First-principles data

formula, symmetry, theory, result, lab value
Fe2Co2Al, R-3m, r2SCAN+rVV10, density 7.40 g/cm³; energy above competing phases 42 meV/atom; cohesive energy 4.99 eV/atom; states at Fermi level 0.40 per eV per atom, -
Ti4C3N, R-3m, r2SCAN+rVV10, density 5.05 g/cm³; energy above competing phases 6 meV/atom; cohesive energy 7.24 eV/atom; states at Fermi level 0.18 per eV per atom, -
HfW17Se36, P-6m2, r2SCAN+rVV10, density 9.08 g/cm³; energy above competing phases 32 meV/atom; cohesive energy 5.20 eV/atom; states at Fermi level 0.20 per eV per atom, -
Tl2Ge2Se5, C2/c, r2SCAN+rVV10, density 6.06 g/cm³; energy above competing phases -15 meV/atom; cohesive energy 3.33 eV/atom, "density 6 g/cm³ (Tl4Ge4S10 type, X-ray density, X-ray diffraction)"